DFT results

Crystal  System  Functional  Remark  Result
aqueous-phase Ga–O bond scission by HF + H3O⁺ in the Ga2O3 model cluster GaCl2(H2O)-OGa(OH)2(H2O)  3 extra explicit H2O, [preassociated etchant] = 1 M, via initial coordination of the entering group to the metal  r²SCAN-D4/SMD//B3LYP-D4  this method missed its lab check; no saddle was found, so a constrained structure stands in for it; includes the metal's uptake of water; the metal may hold too few waters; forms with a further bridge, which can be much lower, were left out  Gibbs free energy of TS2 (Ga–O bond cleavage) relative to the separated reactants at 25 °C -29.7 kJ/mol
HF2⁻-mediated Si–O bond scission in the SiO2 model cluster Si(OH)3-OSi(OSiH3)3 in water  microsolvated by 3 extra waters, 1 mol/L etchant, associative route  r²SCAN-D4/SMD//B3LYP-D4  this method missed its lab check; in ωB97M-V/SMD it lies below a neighboring minimum, so is no barrier from that side  ΔG of TS2 vs. separated reactants (H transfer, 25 °C) 19.9 kJ/mol
arsenic-doped silicon cluster model SiH2(OH)–AsH2 undergoing Si–As bond cleavage by NH2O⁻ (aq)  microsolvated by 3 extra waters, 1 mol/L etchant, associative route  ωB97M-V/C-PCM//B3LYP-D4  this method missed its lab check; in ωB97M-V/SMD it lies below a neighboring minimum, so is no barrier from that side  Gibbs free energy of TS2 (Si–As bond cleavage) relative to the separated reactants at 25 °C -30.2 kJ/mol
HF2⁻-mediated Si–Ge bond scission in the SiGe model cluster Si(SiH3)2(OH)-GeH3 in water  microsolvated by 3 extra waters, 1 mol/L etchant, associative route  PBE0-D3(BJ)/SMD//B3LYP-D4  this method missed its lab check; no saddle was found, so a constrained structure stands in for it; in ωB97M-V/SMD it lies below a neighboring minimum, so is no barrier from that side  Gibbs free energy of TS2 (Si–Ge bond cleavage) relative to the separated reactants at 25 °C 47.6 kJ/mol
aqueous cleavage of the Si-O bond of the silicon oxynitride cluster model Si(NH2)2(OH)-OSiH3 by HF with HCl  3 additional explicit water molecules, 1 M preassociated etchant, associative pathway  PBE0-D3(BJ)/SMD//B3LYP-D4  this method missed its lab check; in ωB97M-V/SMD it lies below a neighboring minimum, so is no barrier from that side  ΔG of TS2 vs. separated reactants (H transfer, 25 °C) -44.7 kJ/mol; ΔG (separated reactants → TS5, H transfer, T = 25 °C) -83.4 kJ/mol; ΔG_rel(TS6) vs. separated reactants, H transfer, 25 °C -74.1 kJ/mol
wet-chemical oxidation of the Si-H bond in a Si(SiH3)3-H cluster representing silicon by aqueous HO2⁻  stepwise oxidation mechanism, 2 additional explicit waters, etchant concentration 1 mol/L  ωB97M-V/SMD//B3LYP-D4  this method missed its lab check; probably too high, as this functional overestimates saddles with a long O-O bond  ΔG(TS2) vs. separated reactants (O–H formation, Si–H and O–O scission, H transfer, 25 °C) 98.5 kJ/mol
hydrolysis of the B-O bond in B(OH)2-OSi(OH)3 (a borosilicate glass cluster model) by water in aqueous solution  associative reaction in pure water with 4 more waters included explicitly  LC-ωPBE-D3(BJ)/SMD//B3LYP-D4  this method missed its lab check; in ωB97M-V/SMD it lies below a neighboring minimum, so is no barrier from that side  ΔG of TS2 vs. separated reactants (H transfer, 25 °C) 37.2 kJ/mol
aqueous-phase Si–O bond scission by H3PO4 + H3O⁺ in the SiO2 model cluster Si(OSiH3)3-OH  3 additional explicit water molecules, 1 M preassociated etchant, associative pathway  PBE0-D3(BJ)/SMD//B3LYP-D4  this method missed its lab check; in ωB97M-V/SMD it lies below a neighboring minimum, so is no barrier from that side  Gibbs free energy of TS2 (Si–O bond cleavage) relative to the separated reactants at 25 °C 60.1 kJ/mol
Si-O scission of Si(CF3)(OH)2-OSiH3 by H2O in pure water, modelling a low-k film or a silane-derived monolayer  associative reaction in pure water with 3 more waters included explicitly  ωB97M-V/C-PCM//B3LYP-D4  this method missed its lab check; in ωB97M-V/SMD it lies below a neighboring minimum, so is no barrier from that side  ΔG of TS2 vs. separated reactants (H transfer, 25 °C) 42.5 kJ/mol; free energy of the third activated complex (H transfer) relative to the sum of the individual reactant free energies at 25 °C 45.9 kJ/mol